Calculated properties

formula; symmetry; system; method; result
NaCuMnSe2; P3m1; -; PBEsol; "harmonic mean of the directional hole effective masses 0.228 m₀; largest atomic spin magnetic moment 4.125 Bohr magnetons; MAE per atom (> 0 for easy axis) -0.062 meV per atom; Ku -0.492 MJ/m³; M_orb for the most magnetic atomic species 0.006 Bohr magnetons"
Mn2Fe4SnSi (manganese iron tin silicide); No. 123; 1 + 1 superlattice; PBEsol; net spin moment 0.75 μB/atom
InGaV2O8 (indium gallium vanadium oxide); No. 3; 1 + 1 superlattice; r2SCAN; formation energy per atom -2.28 eV/atom
tetragonal scheelite BiVO4; -; -; r2SCAN; formation energy per atom -2.15 eV/atom
Ag2SiTeSe2; Cmc21; -; r2SCAN; effective mass of electrons 0.13 m₀
Mo3Rh intermetallic; No. 223; -; r2SCAN+SOC; formation energy per atom 0.01 eV/atom
Hf3Zr3Pt4Ni2; Pm; 1 + 1 superlattice; PBEsol; DOS near EF (about ±0.4 eV) 0.723 states/eV per atom
Na2RhSbSe4; No. 11; 2 + 2 superlattice; BEEF-vdW; mean atomic volume 24.1 A^3/atom